At the DFT-PBE level, cubic HgTe(110) surface in F-43m, cubic (slab thickness = 11.5 Å) (remark: doubtful: it includes the strain energy of another functional's geometry) shows an E_surf of 0.12 J/m2.
According to DFT-PBEsol, orthorhombic ordered Sn0.5Ge0.5O2(010) surface in Cmmm, orthorhombic (slab thickness = 13.1 Å) has an E_surf of 1.12 J/m2.
At the PET-OMat-S (machine-learned potential) level, the (11-20) surface of wurtzite InN in P63mc (3.5 Å film) shows an E_surf of 1.06 J/m2.
At the DFT-r2SCAN level, hexagonal LiCaAs(10-10) surface in P-62m, hexagonal (slab thickness = 12.4 Å) (remark: doubtful: it includes the strain energy of another functional's geometry) shows an E_surf of 1.00 J/m2.
According to EAM (force field), orthorhombic Ag3Au(001) surface in Pmmn, orthorhombic (slab thickness = 14.9 Å) has an E_surf of 1.03 J/m2.
At the PBEsol+D3 level, cubic NaAsF6(001) surface in Fm-3m, cubic (slab thickness = 8.1 Å) shows an E_surf of 0.16 J/m2.
At the DFT (LDA) level, orthorhombic AlAu(001) surface in Pnma, orthorhombic (slab thickness = 12.5 Å) (remark: doubtful: it includes the strain energy of another functional's geometry) shows an E_surf of 1.43 J/m2.
At the PET-OMat-S (machine-learned potential) level, hexagonal TaC(10-10) surface in P6_3mc, hexagonal (slab thickness = 8.8 Å) shows an E_surf of 1.84 J/m2. Measurements on TaC (phase not stated) find a mean surface energy of 1.29 J/m² (1373 K).
At the MEAM (force field) level, hcp Li(0001) surface in P6_3/mmc, hexagonal (slab thickness = 5.0 Å) shows an E_surf of 0.36 J/m2.
According to DFT-PBEsol, monoclinic Sn2PbBaS4(010) surface in C2/m, monoclinic (slab thickness = 8.4 Å) has an E_surf of 0.30 J/m2.
According to MACE-MPA-0 (machine-learned potential), trigonal Sn2AuPd(11-20) surface in P-3m1, trigonal (slab thickness = 4.2 Å) has an E_surf of 0.62 J/m2.
At the LAK level, trigonal ordered Ga0.5Al0.5P(11-20) surface in P3m1, trigonal (slab thickness = 5.8 Å) (remark: doubtful: it includes the strain energy of another functional's geometry) shows an E_surf of 0.96 J/m2.
At the DFT-PBEsol level, the (110) surface of L10 NiFe in P4/mmm (8.7 Å film) shows an E_surf of 2.74 J/m2.
According to rSCAN, orthorhombic AlIn2As2Sb(010) surface in Imm2, orthorhombic (slab thickness = 8.6 Å) (remark: doubtful: it includes the strain energy of another functional's geometry) has an E_surf of 0.58 J/m2.
At the MACE-MPA-0+D3(BJ) (machine-learned potential) level, the (001) surface of AgP2 in P21/c (14.2 Å film) shows an E_surf of 1.20 J/m2.
At the DFT-PBE level, tetragonal ordered Ba0.5Sr0.5F2(100) surface in P4/nmm, tetragonal (slab thickness = 4.2 Å) (remark: doubtful: it includes the strain energy of another functional's geometry) shows an E_surf of 0.40 J/m2.
According to DFT (LDA), tetragonal AuLaSb2(100) surface in P4/nmm, tetragonal (slab thickness = 4.4 Å) has an E_surf of 0.91 J/m2.
According to DFT-PBEsol, φ-In2Ag(101) surface in I4/mcm, tetragonal (slab thickness = 4.3 Å) has an E_surf of 0.71 J/m2.
At the DFT-PBEsol level, monoclinic Pt2HfSe5Te(010) surface in Cm, monoclinic (slab thickness = 3.8 Å) shows an E_surf of 0.51 J/m2.
At the optB88-vdW level, the (010) surface of WTiO4 in Cmmm (10.3 Å film) shows an E_surf of 1.14 J/m2.
According to DFT-PBEsol, the (100) surface of In3NPAs in Imm2 (6.0 Å film) has an E_surf of 0.72 J/m2.
According to DFT-PBE, scheelite-type MoSrO4(001) surface in I4_1/a, tetragonal (slab thickness = 6.1 Å) has an E_surf of 0.36 J/m2.
At the DFT (LDA) level, orthorhombic ordered Hf0.5Ti0.5Ge(010) surface in Amm2, orthorhombic (slab thickness = 3.8 Å) (remark: doubtful: it includes the strain energy of another functional's geometry) shows an E_surf of 2.04 J/m2.
According to SevenNet-0 (machine-learned potential), the (0001) surface of hexagonal WSi2 in P6422 (6.6 Å film) has an E_surf of 1.23 J/m2.
According to revPBE, the (100) surface of Nb2AsP in Imm2 (8.5 Å film) (remark: doubtful: it includes the strain energy of another functional's geometry) has an E_surf of 2.21 J/m2.
At the revPBE level, tetragonal rutile SnO2(100) surface (slab thickness = 7.2 Å) (remark: doubtful: it includes the strain energy of another functional's geometry) shows an E_surf of 0.88 J/m2.
At the DFT (LDA) level, orthorhombic NiHfGeSi(100) surface in Pmn2_1, orthorhombic (slab thickness = 7.8 Å) (remark: doubtful: it includes the strain energy of another functional's geometry) shows an E_surf of 1.59 J/m2.
According to revPBE, MnP-type CoP(001) surface (slab thickness = 5.5 Å) (remark: doubtful: it includes the strain energy of another functional's geometry) has an E_surf of 1.41 J/m2.
According to DFT-PBEsol, fergusonite NbLaO4(010) surface in C2/c, monoclinic (slab thickness = 17.1 Å) has an E_surf of 1.00 J/m2.
At the DFT-PBEsol level, orthorhombic ordered NiGe0.5Si0.5(010) surface in Pmc2_1, orthorhombic (slab thickness = 11.2 Å) shows an E_surf of 2.23 J/m2.
According to DFT (LDA), C38-type AlMnGe(100) surface (slab thickness = 9.6 Å) (remark: doubtful: it includes the strain energy of another functional's geometry) has an E_surf of 1.73 J/m2.
According to SCAN, baddeleyite-type TaNO(001) surface (slab thickness = 10.1 Å) (remark: doubtful: it includes the strain energy of another functional's geometry) has an E_surf of 1.76 J/m2.